1. Ti₃Ir₂Cu in Cmmm: r²SCAN g(E_F) 0.47 per eV per atom
2. La₂Ir₃CuSb₄ in P4̄m2: r²SCAN CIE 1976 lightness 69, colour parameter a* 1, CIELAB yellow-blue coordinate b* -2, C* 2
3. Na₂TlBiSe₄ in P2/m: r2SCAN shifted to the HSE06 gap+SOC refractive index at 589 nm normal to the ab plane 3.38, refractive index along the a axis at 589 nm 3.63, index of refraction along b at a wavelength of 589 nm 3.81
4. ThPuTe₆ in Amm2: r2SCAN+rVV10 shortest Te–Te distance 3.13 Å, NN Th–Te separation 3.25 Å, NN Pu–Te separation 3.27 Å
5. MgCd₅As₂Cl₆ in P3̄m1: r2SCAN+rVV10 energy offset between the first and second valence bands 0.06 eV
6. Mg₃AuAl₃Si₂ in P6̄2m: r²SCAN computed electronic band gap 0.00 eV
7. FrAgF₆ in R3̄m: r2SCAN shifted to the HSE06 gap+SOC long-wavelength limit of the optical refractive index n_∞ 1.84, electronic part of the relative permittivity (ε_el) 3.39, index of refraction n for 589 nm light 1.94, long-wavelength birefringence 0.083, double refraction for 589 nm light 0.121, constringence 10
8. iron(III) tantalate in C2/m: r2SCAN+U shifted to the HSE06 gap refractive index n at 5° from [100] (λ = 589 nm) 2.10, index of refraction along b at a wavelength of 589 nm 2.15, principal refractive index at 589 nm (axis nearly normal to the ab plane) 2.18